DFT results

compound & symmetry & case & method & remark & result \\
\hline
substitutional Si on Ta sites at the (11$\bar{2}$1) twin boundary of WC-type TaN & - & one solute atom per 0.66 nm² & DFT (r2SCAN) & not checked against measurements; the host has moments that may be an artifact & effect of solute on work of separation, per solute atom, Rice-Wang (positive = cohesion-enhancing, negative = embrittling), ground-state solute site on either fracture surface -2.64 eV; ΔW$_{sep}$ (solute at its lowest-energy fracture-surface site) -0.64 J/m²; free-surface segregation energy ΔE$_{seg}$^FS in TaN, relative to the solute on a substitutional bulk site, for the most stable site on either fracture surface (negative = segregation favored) -5.50 eV \\
amorphous oxide with a metal composition of In:Ga:Zn = 2:1:3 & - & In atom (bonded to 5 O; 2.96 Å from the defect) at an O vacancy holding one H (charge +1; as H on metal; the missing O was bonded to 1 In, 1 Ga and 1 Zn; nearest metals Zn at 1.9 Å, In at 2.2 Å, In at 3.0 Å, Zn at 3.1 Å and Zn at 3.1 Å) & DFT (r2SCAN) & such values missed their lab check, which had only other elements; a learned potential made the glass; includes a lasting rearrangement of the glass & nuclear quadrupole interaction constant C_Q(¹¹⁵In) 241 MHz; EFG asymmetry parameter η 0.67 \\
α-Al$_{2}$O$_{3}$ & - & vacancy–C defect pair (V$_{\mathrm{Al}}$–C$_{\mathrm{Al}}$), charge +1, spin 3/2, about C1 symmetry, nucleus: C with 3 O at 1.28 to 1.29 Å, part of the defect, 6.88 Å from the atom with the most spin & hybrid DFT (HSE06) & a state with opposed spins is lower; the ground state is unsure & isotropic ¹³C hyperfine coupling constant 0.01 MHz; dipolar part of the ¹³C hyperfine interaction, (A∥ − A$_{iso}$)/2 0.29 MHz; local spin population from Voronoi analysis 0.000 electrons \\
alpha-SnO & - & H–vacancy defect pair (H$_{\mathrm{i}}$–V$_{\mathrm{O}}$), charge +1, Cs but nearly D2d symmetry & HSE06 at r2SCAN's lattice & the H fills the vacancy & mean bond length d_H–Sn from the defect H to its 3 nearest Sn atoms (72-atom host supercell, 1×1×1 k-mesh) 2.322 angstrom \\
BaF2 & Fm-3m & fluorite-type structure, in tension along [100], other stresses relaxed & DFT (r2SCAN) & - & tensile modulus at low strain 65 GPa \\
Ge–H bond cleavage in the germanium cluster model GeH$_{2}$(GeH$_{3}$)-H by NH$_{2}$O⁻ in aqueous solution & - & 3 further explicit waters, etchant at 1 mol/L, associative path & ωB97M-V/SMD//B3LYP-D4 & this method missed its lab check & electronic energy of the entrance-channel complex relative to the separated-reactant asymptote -24.0 kJ/mol; electronic energy change from the isolated reactants to the first TS (germanium–oxygen bond formation and hydrogen transfer) 39.2 kJ/mol; ΔE$_{el}$ (separated reactants → INT1 adduct) 23.5 kJ/mol; ΔE$_{elec}$ of INT2 (bond broken, new group on the center) vs. separated reactants 69.5 kJ/mol; TS3 electronic energy (H transfer, vs. free reactants) 82.6 kJ/mol; electronic energy ΔE of the product complex referenced to the free reactants -10.3 kJ/mol \\
reaction Ti(CH3)2Cp2* + H* → Ti(CH3)Cp2* + CH4* on Si/Ti-terminated Ti5Si3(0001) & - & - & RPBE//rev-vdW-DF2 & the program warned about an electronic state & barrier height from the separately adsorbed reactants 1.75 eV \\
(0001)-oriented β-Si$_{3}$N$_{4}$ with 6.0 NH$_{2}$ and 6.0 NH surface species per nm² & - & band of the Si-N stretch of NH2 bonded to Hf and Si (the lower in wavenumber of 2 such; one mode per cell) at the reacting site after the step N-H* + N-HfCl3* → (N)2HfCl2* + HCl (earlier: HfCl4 binds at N-H and loses Cl as HCl), 1.5 nm² cell & DFT (PBEsol) & not checked against measurements; another conformer than in r2SCAN+rVV10; the product may have lower forms; less sure, as it couples to atoms that were held & IR intensity per cell from the dynamic dipole normal to the surface 9.0 km/mol \\